[r2SCAN+rVV10] Hg1 Se7 Sn3 (space group R-3): average surface energy γ_avg of the Wulff particle = 0.29 J m-2, largest {hkl} Wulff area fraction = 50 %, equilibrium morphology flatness = 2.66, particle elongation (Gibbs–Wulff construction) = 1, ECS sphericity = 0.79, E_form (5 nm NP) = -0.318 eV/atom
[r2SCAN+rVV10] C1 Nb2 Se2 (space group P-3c1), (0001) surface: E_vac − E_F = 5.25 eV
[DFT (r2SCAN)] Ga4 Ge2 K1 Ni1 (space group P4/mmm): density = 5.80 g/cm3, ΔE vs. competing phases = 106 meV atom⁻¹, cohesion energy = 3.25 eV/atom, density of states at the Fermi energy = 0.29 per eV per atom
[r2SCAN+rVV10] TlIn2Ga2O6(AsO4) (space group P-1): density = 6.57 g/cm3, ΔE vs. competing phases = 68 meV atom⁻¹, cohesion energy = 4.49 eV/atom